The B$_\text{Si}$–Pt$_\text{Si}$ pair in diamond cubic elemental silicon (charge 0, spin 1/2, about C3v symmetry, nucleus: Si with 3 Si at 2.37 to 2.39 Å and 1 Pt at 2.38 Å, 3.9 Å from the atom with the most spin, mean of 3 alike) was studied in r²SCAN on HSE06 geometries, where its net unpaired spin inside the atomic Voronoi polyhedron equals 0.036 electrons.